DFT results

Calculations on HfZrRuCo (space group F-43m) with GGA-PBEsol yield a heat of formation of -0.5 eV per atom.
Calculations on Ga2S2Te (space group I41md) (under biaxial strain of -3% in the (110) plane, other dimensions fixed) with GGA-PBEsol yield a reciprocal of the direction-averaged inverse hole effective mass of 0.428 mₑ, a strain-induced change in total energy of 10.87 meV atom⁻¹ and an average in-plane normal stress (+ tensile, − compressive) of -2.300 GPa.
With rVV10, we obtain for Sn2TiS4Se2 (space group C2/m) a heat of formation of -0.7 eV per atom.
Calculations on YCoIr4 (space group Cmmm) with r²SCAN yield a mean atomic volume of 16 A^3/atom.
With r²SCAN, we obtain for Na2Nb2Se3Te (space group P3m1) a θD^el of 317.2 K.
With GAM, we obtain for Ni5Cu3 (space group Cmmm) a heat of formation of 0.1 eV per atom.
Calculations on Ti2NbCo3 (space group Amm2) (under 10 GPa pressure) with GGA-PBEsol yield a DOS near EF (about ±0.2 eV) of 1.324 states/eV per atom, an electron spin polarization in an energy window around EF of -21.81 % and a largest on-site spin moment of 0.861 μ_B.
With HSE, we obtain for Mg3Cu4Sn (space group I4/mmm) a bulk modulus K of 75 GPa.